Calculated properties

AlCuPt2 in P4/mmm by r2SCAN with the coupling to phonons -> electronic specific heat coefficient γ calculated with r2SCAN 1.95 mJ/(mol K²)
Ag2PbS2Se in Cmc2_1 by HSE06+D3 -> theoretical minimum direct band gap 0.24 eV, theoretical E_g^SOC 0.25 eV, crystal density 6.16 g/cm3, energy relative to the most stable decomposition products 183 meV per atom
CoO10P2Ti2 in P2_1/c by r2SCAN+U -> crystal density 3.60 g/cm3, energy relative to the most stable decomposition products -14 meV per atom
BeMgP4Sn2 in I-4 by HSE06 -> theoretical electronic band gap 1.88 eV
GeSi7 in P-43m by r2SCAN -> Debye velocity v_D 5.46 km s⁻¹, longitudinal sound velocity along the fastest direction 8.57 km s⁻¹, minimum acoustic velocity v_min over all propagation directions 4.35 km s⁻¹, longitudinal acoustic impedance of the polycrystalline aggregate 22.4 MRayl, κ_min (Cahill, 300 K) 1.09 W m⁻¹ K⁻¹
CCo3Sc in Pm-3m by r2SCAN -> average interband ε_2 from 800 to 2500 nm 16.0, average 700–1350 nm optical absorption per particle volume for a small spherical nanoparticle in water 5.2 μm² per μm³, average 400–700 nm optical absorption per particle volume for a small spherical nanoparticle in water 10.6 μm² per μm³
Ac4GeSe3 in R-3m by r2SCAN -> heat of formation -1.89 eV atom⁻¹
Ce5Nb2O12 in C2/m by r2SCAN -> cutoff MFP giving half of the total lattice thermal conductivity at room temperature by the BTE with the r2SCAN meta-GGA 67.3 nm, four-phonon scattering fraction for heat-carrying modes at room temperature from the Boltzmann transport equation with r2SCAN 3.8 %
KO12Sb3Zn4 in R3 by HSE06 -> static dielectric constant ε_0 9.6
GaS4Sc8 in I4/m by r2SCAN with the coupling to phonons -> linear specific heat coefficient γ_el (r2SCAN, incl. any SOC correction) 15.56 mJ/(mol K²)
Cu3DyMn4O12 in Im-3 by r2SCAN (remark: 4f moments left out) -> maximum on-site magnetic moment 2.71 μ_B, net magnetization 0.62 T, spin polarization ratio at the Fermi energy (absolute value) 100 %, ferromagnetic stabilization energy relative to the lowest competing magnetic order -85 meV per magnetic atom
anti-CdI2-type dititanium monoxide by r2SCAN -> r2SCAN electron-phonon resistivity at room temperature in the lowest-resistivity direction 12.33 μΩ·cm, maximum-to-minimum directional resistivity ratio from the r²SCAN functional 2.23, r2SCAN electron-phonon resistivity at 77 K in the Ziman approximation 1.15 μΩ·cm, phonon-limited (1/ρ)(dρ/dT) at room temperature from r2SCAN 0.435 % per K, τ_Drude (300 K, r2SCAN) 17.4 fs, r2SCAN plasma frequency 3.80 eV
trimanganese tellurate in R-3 by r2SCAN+U (remark: without LO-TO splitting) -> highest-frequency Γ mode without LO–TO splitting 708 cm⁻¹
TlDy3Te2 in C2/m by r2SCAN -> crystal density 8.87 g/cm3, energy relative to the most stable decomposition products 11 meV per atom, DOS(E_F) 0.23 per eV per atom
Cu3Pt in Pm-3m by r2SCAN -> current spin polarization (I_maj − I_min)/(I_maj + I_min) 0.00 %, lowest plasma frequency ω_p along any direction 6.76 eV, largest principal plasma frequency 6.76 eV, ρ_0λ 8.9 10⁻¹⁶ Ω m², resistivity times electron mean free path along the axis where the product is smallest 8.9 10⁻¹⁶ Ω m², worst-axis ρλ product 8.9 10⁻¹⁶ Ω m²
Cu2Ge2Nd in I4/mmm by r2SCAN -> product λ⟨ω²⟩ of EPC constant and mean square phonon frequency 79.7 meV², logarithmic moment ω_log of the Eliashberg spectral function at the r2SCAN level 13.5 meV
ScNb2C3 in Pnma by r2SCAN -> crystal density 6.42 g/cm3, energy relative to the most stable decomposition products 0 meV per atom, crystal binding energy relative to isolated atoms 7.36 eV atom⁻¹, DOS(E_F) 0.24 per eV per atom
CdMg2S2Se in Cmc2_1 by AMSET without the carriers' screening of phonons (r2SCAN's bands fitted to HSE06's, with spin-orbit coupling) -> relative contribution of polar optical phonons to hole scattering in the pure crystal at 900 K 91 %, thermoelectric power factor (PF) anisotropy ratio, best/worst axis, with hole doping optimized for the best axis (AMSET, T = 900 K) 2.6, peak thermoelectric power factor (PF) for holes along the most favorable axis calculated with AMSET at 900 K 4.9 μW/(cm K²), AMSET electrical conductivity at 900 K for a hole concentration of 10¹⁹ cm⁻³ 1 S/cm, hole mobility at p = 10¹⁹ cm⁻³ and 900 K (AMSET) 1 cm²/(V s)
Ca2O4Zr in Pbca by r2SCAN -> modulus of rigidity 64 GPa, tensile modulus 165 GPa
Ca4In16Ni3 in P4/mmm by Meep, on r2SCAN -> photomask dense-line image contrast 92.9 %, two-pitch best-focus delta of the mask 17.1 nm
garnet-type LLGG, (100) surface by r2SCAN -> E_surf 1.40 J/m2
pyrite-type ZnSe2 in Pa-3 by HSEsol -> theoretical minimum direct band gap 1.89 eV, crystal density 6.11 g/cm3, energy relative to the most stable decomposition products 104 meV per atom
Ba2O6SrW in C2/m by DD-RSH-CAM with spin-orbit coupling -> theoretical DD-RSH-CAM direct–fundamental gap difference E_g,dir − E_g 0.12 eV
Cu4MgSc3 in R-3m by r2SCAN -> volume 16.5 Å^3/atom
Cu2Se3Ti in C2/m by r2SCAN -> bulk modulus 55 GPa
Ba5O2Sb2 in Ima2, (110) surface by r2SCAN+rVV10 -> E_surf 0.61 J/m2
N3SrW in P2_1/c by r2SCAN+rVV10 -> net magnetization 0.00 μ_B/atom
barium nickel tantalate in P-3m1 by r2SCAN+U -> heat of formation -3.14 eV atom⁻¹
yttrium digermanate in P2_1/c by G₀W₀@r2SCAN (with r2SCAN's spin-orbit coupling added) -> theoretical spin-orbit-corrected G0W0 minimum direct gap 6.79 eV, theoretical energy difference between the lowest direct and fundamental quasiparticle gaps (G₀W₀ including spin–orbit coupling) 0.00 eV
O8Si2V3 in Cmce, start: HSE06 by G₀W₀@HSE06 -> bandgap from single-shot GW on top of HSE06 1.90 eV, smallest direct QP gap between same-spin bands from one-shot GW on HSE06 1.90 eV, spin splitting of the conduction band edge (HSE06+G0W0) 0.00 eV, VBM exchange splitting ΔE_ex (G₀W₀/HSE06) 0.00 eV
Ba3CF7O3Sc in Cmcm by HSE06 -> theoretical minimum direct band gap 7.19 eV
CuIn3Se5 in P1, (100) surface by r2SCAN+rVV10 -> E_surf 0.60 J/m2